Simulation summary

Crystal, Case, Theory, Remark, Result
2H-tungsten disulfide, Cr at the W position, r2SCAN+rVV10, -, "number of singly occupied orbitals in the 0 charge state 0.0; number of singly occupied orbitals in the -1 charge state 1; local magnetic moment on the Cr atom in charge state -1, within its PAW sphere 1.45 Bohr magnetons"
polar orthorhombic (Pca21) ZrO2 with Ba on 3.12% of the cation sites and compensating vacancies on 1.56% of the O sites, "(001) film at +1% biaxial strain, one quasi-random Zr31BaO63 cell, uniform polarization reversal with oxygen crossing the cation planes, through Pbcm", r2SCAN, not checked against measurements, "polarisation switching barrier 145.2 meV per formula unit; ΔE between final and initial polarization states, E_final − E_initial, with dopants kept on their original sites 0.0 meV per formula unit; Ps along c (ΔP/2) 66.9 μC/cm2"
HfO2/SiO2 on (001) Si0.75Ge0.25 coherently strained to silicon, O atom (bonded to 2 Si at 1.63 Å with an angle of 134°; 2.9 Å into the amorphous SiO2 from the Si0.75Ge0.25/SiO2 interface at the channel's upper face) in a stack, PBEsol ΔSCF on HSE06 geometries, atoms' shifts narrowly missed their lab check; one small model of the interface; the alloy is an ordered stand-in, "O 1s core-electron binding-energy shift ΔEb against the interior average of the amorphous SiO2 on the top face of the channel 0.02 eV; initial-state (IS) core-level shift ΔEIS of O 1s, with the mean binding energy inside the amorphous SiO2 on the channel's top face taken as zero -0.04 eV; core-hole relaxation part of the O 1s chemical shift with respect to the interior average of the amorphous SiO2 on the channel's upper surface 0.06 eV"
otherwise bare In2O3(111) slab in the bixbyite structure carrying 3.4 adsorbed HBr per nm², lateral cell area of 1.78 nm², r2SCAN+rVV10, from a provisional projection, "avg. ICOHP (In–O back bonds, intact), before modification, surface In binding 1 added Br -3.83 eV; avg. ICOHP (In–O back bonds, intact), after modification, surface In bound to 1 added Br -3.40 eV"
Cu2O(100) with 5.6 bridging OH per nm² (a model of copper's native oxide), "reaction O-[C3H9Si]* + MoCl5 → O-MoCl4* + [C3H9Si]Cl at a full inhibitor layer of (dimethylamino)trimethylsilane (bound by SiMe3(NMe2) + H* → SiC3H9* + C2H7N; 2.8 per nm²), 1.43 nm² cell, gas at 10 Pa", transition-state theory on HSE06-D3(BJ)//r2SCAN+rVV10, "not checked against measurements; an unconfirmed saddle; its electronic state is in doubt; the adsorbed precursor is ionized, so this holds only at about one per cell; with estimated vibrations", base-10 logarithm of the unimolecular rate constant from the adsorbed state in s⁻¹ at 400 °C -6.9
"ZrO2 (monoclinic, (001) orientation) on SiO2 (amorphous)", model's 62 O atoms bonded to two Si in the amorphous SiO2 in a stack, PBEsol on HSE06 geometries, atoms' shifts narrowly missed their lab check; one small model of the interface; includes this model's interface dipole, mean initial-state O 1s binding-energy shift (relative to the mean line inside the monoclinic ZrO2) 0.11 eV; lowest initial-state O 1s binding-energy shift (relative to the mean line inside the monoclinic ZrO2) -0.29 eV; highest initial-state O 1s binding-energy shift (relative to the mean line inside the monoclinic ZrO2) 0.70 eV
gas-phase DEA channel RhCl(CO)2 + e⁻ → RhCl(CO)⁻ + CO, -, r2SCAN-D4//ωB97X-D3(BJ), not checked against measurements, thermodynamic threshold (T = 0 K) -0.57 eV
NH2* + O* → NH* + OH* on Si-terminated NbSi2(10-12), -, RPBE//rev-vdW-DF2, not checked against measurements; the surface itself rearranges, "surface reaction energy ΔE, each adsorbate in its own cell 0.45 eV"